Computed values

When a free-standing (001) film of 6 cation layers cut from polar orthorhombic (Pca21) Hf0.5Zr0.5O2 (polar axis c, Hf and Zr in alternate planes, 1×2 cell, with 2 × (OH⁻ added on the positive face and H⁺ added on the negative face), doped with 2 Lu for Hf and 1 O vacancy per 53 Å² cell, dopants in the outermost cation layer at the polarization's negative face) is calculated with r2SCAN on r2SCAN+rVV10 geometries (remark: not checked against measurements), the Lu substitution energy, bixbyite-structure Lu$_2$O$_3$ consumed and monoclinic HfO$_2$ produced is -0.228 eV per Lu. When an unsupported (001) nanosheet comprising 6 cationic layers of m-ZrO$_2$ (P21/c) (bare 2×1 supercell of 54 Å² with 2 Lu substituting for Zr and 1 O vacancy, dopants in cation layer 2 from the surface) is calculated with r2SCAN+rVV10 (remark: not checked against measurements; includes a move of the O vacancy to the surface), the Lu substitution energy, bixbyite-structure Lu$_2$O$_3$ consumed and monoclinic ZrO$_2$ produced is 0.108 eV per Lu and the E$_{vac}$ offset change vs. undoped film (dopant-side face − far face) is -1.42 eV.